Crystal & Symmetry & Theory & Result \\
\hline
As4Ga3In2P & #160 & PET-OMat-S (machine-learned potential) & E_form -0.26 eV/atom \\
MoO6Se & #123 & PET-MAD-S 1.6 (machine-learned potential) & volume per atom 12.6 A^3/atom \\